First-principles data

Crystal; System; Theory; Remark; Result
adsorbate-free CoSi2(111) cut to expose an intact Si-Co-Si sandwich layer; "Br atom (in Br3Ti; bonded to Ti) of reacted TiBr4 (split into Br3Ti (on Co and Si) and Br (on Co and Si)), θ = 0.91 nm⁻²"; RPBE ΔSCF on r2SCAN+rVV10 geometries; "its lab check passed, but had no case like this; other products may be lower"; Br 3d5/2 binding energy (referenced to the Fermi level, calibrated to one measured line) 68.16 eV
bare, unpassivated (100) TiN; "Br atom (bonded to Ti of the surface; one of 2 alike) of reacted Br2 (split into 2 × Br (on Ti)), θ = 0.86 nm⁻²"; PBEsol ΔSCF on r2SCAN+rVV10 geometries; "its lab check passed, but had no case like this; other products may be lower"; Br 3d5/2 binding energy (referenced to the Fermi level, calibrated to one measured line) 68.33 eV
OH-terminated α-cristobalite SiO2(101) bearing 4.9 single Si–OH groups per square nanometer; "Br atom (in a molecule with no bond to the surface; bonded to 3 F) of intact adsorbed BrF3, θ = 0.61 nm⁻²"; r2SCAN ΔSCF on r2SCAN+rVV10 geometries; "its lab check passed, but had no case like this; less sure, as electrons probably drifted into a level that the hole pulls down"; Br 3d5/2 binding energy (referenced to the vacuum level of the adsorbate-free surface, calibrated to one measured line) 80.60 eV
bromine-passivated Si(100)-2×1 surface with a single Br on every dimer atom; "surface Br atom (bonded to Ga of the adsorbate; 2.7 Å above the adsorbate-free surface's top heavy atom) beside reacted GaMe3 (split into C2H6BrGa (with Br from the slab, with no bond to the surface) and CH3 (on Si)), θ = 0.85 nm⁻²"; HSE06 ΔSCF on r2SCAN+rVV10 geometries; "its lab check passed, but had no case like this; other products may be lower"; Br 3d5/2 binding energy (referenced to the vacuum level of the adsorbate-free surface, calibrated to one measured line) 74.02 eV
0.25 ML O(fcc)/Ir(111)-(2×2); "Br atom (bonded to 3 Ir of the surface; Br-surface Ir 2.60 to 2.62 Å) of reacted SiBr4 (split into Br2Si (on Ir and O) and 2 × Br (on Ir)), θ = 0.98 nm⁻²"; PBEsol ΔSCF on r2SCAN+rVV10 geometries; "its lab check passed, but had no case like this; other products may be lower"; Br 3d5/2 binding energy (referenced to the Fermi level, calibrated to one measured line) 69.14 eV